Computed values

crystal, space group, system, method, remark, result
Zn3CdMg2Te6, "P1, triclinic", "neutral Va_{Te} (site 6 of 6), 24-atom cell", r2SCAN, -, mean outward shift of the defect site's first shell of neighbours -0.054 Å; largest shift of a host atom 1.244 Å
Zn9Ca2Sr, "C2/m, monoclinic", "Hg_{Zn} (site 3 of 3), 1 in 27", HSE06, -, substitution energy -0.25 eV
Al5Ti2, "I4/mmm, tetragonal", "neutral Va_{Ti}, 35-atom cell", PBEsol+DMFT, -, largest lasting moment of a d shell in the paramagnet 0.244 μB; largest instantaneous moment of a d shell 1.675 μB
Mo3Nb2Ta(110) surface, "P4/mmm, tetragonal", 6.8 Å film, r2SCAN+SOC, -, density of states within about 0.2 eV of the Fermi level 1.061 states/eV per atom
Hf3TiS2Se6, C2/m, "neutral Se-on-S antisite, 36-atom cell, from the pure elements", r2SCAN+rVV10, doubtful: it includes the strain energy of another functional's geometry, defect formation energy 0.48 eV
TaNb5C3, R3, "neutral Nb-on-Ta antisite, 36-atom cell, from the pure elements", PET-OMAD-S (machine-learned potential), -, defect formation energy 0.20 eV
Ga8InAg6, "R-3, rhombohedral", "neutral Va_{Ag}, 30-atom cell, from the pure elements", BEEF-vdW, doubtful: it includes the strain energy of another functional's geometry, defect formation energy 0.07 eV
L12 NbRu3, Pm-3m, "Cd substituting for Nb, 1 in 8", r2SCAN+SOC, -, density of states within about 0.4 eV of the Fermi level 1.114 states/eV per atom
Zn2CoMn(100) surface, "I4/mmm, tetragonal", 3.6 Å film, PBEsol+SOC, -, "density of states within about 0.2 eV of the Fermi level 0.782 states/eV per atom; largest spin moment on one atom 3.663 μB; largest orbital moment on one atom, in size 0.067 μB"
Ca2RuNiGe2, P-4m2, "Ir substituting for Ru, 1 in 4", r2SCAN+rVV10, doubtful: it includes the strain energy of another functional's geometry, substitution energy -0.26 eV
YPtGa4, Cmcm, "(110) surface, 8.1 Å film", PET-MAD-S 1.6 (machine-learned potential), -, surface energy 1.23 J/m2
Al3CrLa3Ge2, "P-62m, hexagonal", -, HSE06, doubtful: it includes the strain energy of another functional's geometry, energy of formation -0.67 eV/atom
HfTiCu, P4/nmm, "(110) surface, 10.8 Å film", HISS, -, calculated band gap 0.00 eV
Fe3Al, P4/mmm, "Mo substituting for Fe (next to 4 Al and 10 Fe), 1 in 24", optB88-vdW, -, density of states within about 0.4 eV of the Fermi level 1.106 states/eV per atom; spin polarisation near the Fermi level 10.76 %; net spin moment of the cell 30.15 μB; largest spin moment on one atom 2.082 μB
C15 NbCr2, Fd-3m, -, LAK, -, density of states within about 0.4 eV of the Fermi level 0.958 states/eV per atom
MgTiTa, P4/nmm, "(110) surface, 4.6 Å film", PBEsol, -, density of states within about 0.2 eV of the Fermi level 1.614 states/eV per atom
V6Fe7, R-3m, "(10-11) surface, 7.8 Å film", r2SCAN+rVV10, doubtful, net moment 1.18 μB/atom
InGa5P3Sb3, P1, "neutral In-on-Sb antisite (site 3 of 3), 24-atom cell", HSE06, -, calculated gap between filled and empty levels 0.000 eV
Fe2Ca2Ge2N, "C2/m, monoclinic", -, WC, -, density of states within about 0.2 eV of the Fermi level 0.466 states/eV per atom
Al2B6N5P3, "P3m1, trigonal", "S_{P} (site 1 of 3), 16.7% S", r2SCAN, doubtful, lattice constant c 19.68 Å
SnRhZr6, "Pm-3, cubic", -, r2SCAN+SOC, -, density of states within about 0.4 eV of the Fermi level 1.087 states/eV per atom
PtIrGe2, "P2_1/m, monoclinic", "neutral Va_{Ge} (6-fold site), 32-atom cell", r2SCAN, -, density of states within about 0.4 eV of the Fermi level 0.310 states/eV per atom
Cr3Hf2Si, "P6_3/mmc, hexagonal", "La_{Hf}, 1 in 12", r2SCAN, -, lattice constant a 4.975 Å; lattice constant c 8.283 Å; mean distance from the doped site to its 16 nearest neighbours 3.017 Å; change in volume per atom 1.297 %
Sr2Bi3, Immm, -, LDA, doubtful: it includes the strain energy of another functional's geometry, energy of formation -0.77 eV/atom